Calculated properties

LC-ωPBE-D3(BJ)/SMD//B3LYP-D4 run on Ta–O bond cleavage in TaO(OH)₂-OTaO(OH)₂ (a cluster model of Ta₂O₅) by HF in aqueous solution, +1 explicit H₂O, etchant 1 mol/L, metal coordinates the incoming group first (remark: this method missed its lab check; includes the metal's uptake of water; the metal may hold too few waters; forms with a further bridge, which can be much lower, were left out) finished: G(reactant complex) − G(separated reactants) at 25 °C = -14.0 kJ mol⁻¹, ΔG‡(TS1) vs. separated reactants (Ta–F formation + H transfer, 25 °C) = 2.0 kJ mol⁻¹, Gibbs free energy of the intermediate (bond intact, new non-water ligand on the metal) relative to the separated reactants at 25 °C = -73.1 kJ mol⁻¹, Gibbs energy of the Ta–O cleavage transition state (TS2) at 25 °C measured from the reactants at infinite separation = -14.6 kJ mol⁻¹, ΔG_PC relative to isolated reactants (T = 25 °C) = -16.4 kJ mol⁻¹
LC-ωPBE-D3(BJ)/SMD//B3LYP-D4 run on the aqueous cleavage of the Ge-Ge bond of GeH2(GeH3)-GeH3 (a cluster model of germanium) by HF2⁻, no further explicit waters, etchant at 1 mol/L, direct path with no adduct (remark: this method missed its lab check; with so few waters the separated reactants lie too high, so the etchant seems too reactive) finished: G(reactant complex) − G(separated reactants) at 25 °C = 26.3 kJ mol⁻¹, relative Gibbs free energy of TS1 (Ge-F bond making, Ge-Ge bond breaking, 25 °C, separated reactants = 0) = 151.6 kJ mol⁻¹, intermediate free energy referenced to the free reactants (bond broken, entering group bonded to the centre, 25 °C) = 141.8 kJ mol⁻¹, Gibbs energy ΔG of transition state 2 (transfer of hydrogen) relative to the infinitely separated reactants at 25 °C = 138.4 kJ mol⁻¹, ΔG_PC relative to isolated reactants (T = 25 °C) = 41.8 kJ mol⁻¹
LC-ωPBE-D3(BJ)/SMD//B3LYP-D4 run on reaction in which H₂O₂ in water oxidizes the germanium–silicon bond of the SiGe model cluster Ge(SiH₃)₂(OH)-SiH₃, multistep oxidation in 1 M etchant with 3 extra explicit solvent waters (remark: this method missed its lab check) finished: G(reactant complex) − G(separated reactants) at 25 °C = 19.8 kJ mol⁻¹, Gibbs free energy of the first intermediate (bond intact) relative to the separated reactants at 25 °C = 84.4 kJ mol⁻¹, ΔG(Int2) relative to separated reactants at 25 °C, with the bond still whole = 72.3 kJ mol⁻¹, Gibbs energy of the third intermediate relative to the separated reactants, with the bond broken and nothing in its place, 25 °C = 74.6 kJ mol⁻¹, Gibbs energy of the fourth transition state relative to the separated reactants (Ge-O forms and O-O breaks, 25 °C) = 119.3 kJ/mol, ΔG_PC relative to isolated reactants (T = 25 °C) = -418.5 kJ mol⁻¹
LC-ωPBE-D3(BJ)/SMD//B3LYP-D4 run on cleavage of the Ge-H bond of Ge(GeH₃)₃-H (a cluster model of germanium) by OH⁻ with N(CH₃)₄⁺ in aqueous solution, with 3 extra waters treated explicitly, 1 mol L⁻¹ preassembled etchant, direct pathway involving no adduct (remark: this method missed its lab check) finished: G(reactant complex) − G(separated reactants) at 25 °C = 17.1 kJ mol⁻¹, intermediate free energy referenced to the free reactants (bond broken, entering group bonded to the centre, 25 °C) = 115.6 kJ mol⁻¹, Gibbs energy ΔG of transition state 2 (transfer of hydrogen) relative to the infinitely separated reactants at 25 °C = 117.3 kJ mol⁻¹, ΔG_PC relative to isolated reactants (T = 25 °C) = 15.7 kJ mol⁻¹
LC-ωPBE-D3(BJ)/SMD//B3LYP-D4 run on H₃O⁺-mediated Si–C bond hydrolysis in Si(OH)₃–CH₃ (low-k SiCOH cluster model) in aqueous solution, 4 additional explicit water molecules, 1 M etchant, dissociative pathway (remark: this method missed its lab check; probably too high, as the hydronium must stay beside the bond) finished: G(reactant complex) − G(separated reactants) at 25 °C = 23.7 kJ mol⁻¹, Gibbs energy of the first intermediate relative to the separated reactants (with the bond broken and nothing in its place, 25 °C) = 130.6 kJ/mol, G(INT2) − G(separated reactants) at 25 °C (bond cleaved, no new bond in its place) = 137.7 kJ mol⁻¹, ΔG_PC relative to isolated reactants (T = 25 °C) = -60.4 kJ mol⁻¹
ωB97M-V/C-PCM//B3LYP-D4 run on the aqueous cleavage of the Si-Si bond of SiF-Si at a corner of a ten-atom cage cut from silicon and capped with H, as on a (111) face (a cluster model of silicon) by water (helped by H3PO4), 3 further explicit waters, etchant at 1 mol/L, associative path (remark: this method missed its lab check) finished: G(reactant complex) − G(separated reactants) at 25 °C = 37.5 kJ mol⁻¹, free energy of the Si–O bond-forming transition state TS1 relative to the isolated reactants at 25 °C = 92.4 kJ mol⁻¹, Gibbs energy of the addition intermediate at 25 °C measured from the isolated reactants = 80.6 kJ mol⁻¹, ΔG‡ of TS2 for Si–Si scission with 2 H transfers at 25 °C, measured from the separated reactants = 110.5 kJ mol⁻¹, ΔG_PC relative to isolated reactants (T = 25 °C) = -48.0 kJ mol⁻¹
LC-ωPBE-D3(BJ)/SMD//B3LYP-D4 run on Si(GeH₃)₃-GeH₃ + OH⁻ + N(CH₃)₄⁺ reaction (aqueous, Si-Ge cleavage, SiGe cluster model), reactants plus 3 explicit H2O, preformed etchant complex conc. 1 M, associative mechanism (remark: this method missed its lab check) finished: G(reactant complex) − G(separated reactants) at 25 °C = 24.2 kJ mol⁻¹, free energy of the Si–O bond-forming transition state TS1 relative to the isolated reactants at 25 °C = 50.7 kJ mol⁻¹, relative Gibbs energy of intermediate 1 (adduct, 25 °C, separated reactants = 0) = 46.1 kJ mol⁻¹, second-intermediate free energy referenced to the free reactants (bond broken, entering group bonded to the centre, 25 °C) = 40.6 kJ mol⁻¹, free energy of the H-transfer transition state TS3 relative to the isolated reactants at 25 °C = 42.7 kJ mol⁻¹, ΔG_PC relative to isolated reactants (T = 25 °C) = -34.1 kJ mol⁻¹
ωB97M-V/C-PCM//B3LYP-D4 run on the aqueous cleavage of the Al-As bond of AlCl2(H2O)-AsH2 (a cluster model of AlAs) by H3PO4, 3 further explicit waters, etchant at 1 mol/L, a path on which the metal first binds the new group (remark: this method missed its lab check; includes the metal's uptake of water; the metal may hold too few waters) finished: G(reactant complex) − G(separated reactants) at 25 °C = -10.1 kJ mol⁻¹, Gibbs free energy of the first transition state (H transfer) relative to the separated reactants at 25 °C = -4.0 kJ mol⁻¹, Gibbs energy of the first intermediate relative to the separated reactants, with the bond whole and no new group other than water on the metal, 25 °C = -77.3 kJ mol⁻¹, Gibbs energy of the Al–O bond-forming transition state (TS2) at 25 °C measured from the reactants at infinite separation = -12.1 kJ mol⁻¹, Gibbs energy of the 2nd intermediate with respect to the infinitely separated reactants at 25 °C (bond retained, new group other than water coordinated to the metal) = -101.1 kJ mol⁻¹, ΔG(separated reactants → Al-As cleavage TS3) at 25 °C = -103.2 kJ mol⁻¹